Calculated properties

r2SCAN+rVV10 run on bilayer of α-In2Se3-type Ga2S3 (fourfold side down) with its upper layer shifted 1/6 of the cell's long diagonal from AbBcA AbBcA stacking, sites lettered from the bottom, anions in capitals, AbBcA BcCaB is at 1/3 (remark: not checked against measurements) finished: energy relative to AbBcA BcCaB stacking = 40.10 meV per unit cell, vdW gap d_vdW (atomic plane to atomic plane) = 3.443 Å, electrostatic potential difference (vacuum above minus vacuum below) = -3112.4 mV
rev-vdW-DF2 run on a bilayer of α-In2Se3-type Ga2Se3 (fourfold side down) in AbBcA AbBcA stacking, sites lettered from the bottom, anions in capitals (remark: not checked against measurements; rough, as the gap is nearly or fully closed; sensitive to the choice of valence shells) finished: energy relative to AbBcA BcCaB stacking = 83.12 meV per unit cell, vdW gap d_vdW (atomic plane to atomic plane) = 3.854 Å